* H-transfer step from adsorbed CH₃C(C)O to the Ru(101̄5) surface, CH₃C(C)O* → CH₂C(C)O* + H*: harmonic transition-state theory on RPBE//rev-vdW-DF2 log10(k_f/s⁻¹) at 200 °C 9.8, log10(k_f/s⁻¹) at 300 °C 10.3, log10(k_f/s⁻¹) at 400 °C 10.6, lg(k_rev/s⁻¹) at 300 °C, site-normalised, unit coverages 7.0